Computed values

Q: What does r2SCAN+rVV10 give for Rb4RhGeCl12 (P4/mmm)?
A: The in-plane electron effective mass m*_ab is 6.9 m_e.

Task: estimate the r2SCAN result for Y2GeO5 (yttrium oxyorthogermanate) (C2/c).
Answer: effective electron mass at 16° to the a* axis 0.45 m_e, electron effective mass along [010] 0.49 m_e and effective electron mass at 16° to the c direction 0.53 m_e

Q: What does r2SCAN+U give for SrCo(CO3)2 (P-1)?
A: The m_e* (2° from [100]) is 18 m_e.

Q: What does r2SCAN give for K3AuGe4 (Pmmn)?
A: The electron effective mass m_e* along the c direction is 0.44 m_e, the electron effective mass along the a axis is 0.53 m_e and the electron effective mass along [010] is 0.86 m_e.

Q: What does r2SCAN+rVV10 give for C6H6F4N4O8 (P2_1/c)?
A: The electron effective mass along [010] is 47 m_e.

Task: estimate the r2SCAN+rVV10 result for InSbF4 (P21/c).
Answer: electron effective mass along [010] 0.84 m_e, m_e* (7° from [100]) 0.91 m_e and electron effective mass at 7° from the normal to the ab plane 1.7 m_e

Q: What does r2SCAN+rVV10 give for BaPbGeS4 (P2_1/m)?
A: The m_e* (15° from [100]) is 0.24 m_e, the electron effective mass along [010] is 0.80 m_e and the electron effective mass at 15° from the normal to the ab plane is 2.6 m_e.

Task: estimate the r2SCAN result for anatase-type tin dioxide (I4_1/amd).
Answer: in-plane electron effective mass m*_ab 0.26 m_e and electron effective mass m_e* along the c direction 0.24 m_e
Experimentally, SnO2 (P42/mnm) has an electron mass of 0.23 m_e (along c). Experimentally, SnO2 (rutile, P42/mnm) has an electron mass of 0.299 m_e (single crystal, 7e+15 carriers per cm³, in the basal plane).